TaB2 (space group P6/mmm, No. 191), substitutional iron impurity at the tantalum site by optB86b-vdW on r2SCAN geometries => Fe site moment, m(Fe) 0 μB
Ta2AlC (space group P63/mmc, No. 194), substitutional iron impurity at the carbon site by r²SCAN => Fe site moment, m(Fe) 0 μB, relaxation volume 14.6 Å³, minimum Fe-Ta distance 2.27 Å